First-principles data

r²SCAN gives Hf6HgBiPb in #174 (remark: doubtful) a mixing energy relative to Hf6HgBi2 and Hf6HgPb2 in the P-62m structure of -1.374 meV/atom.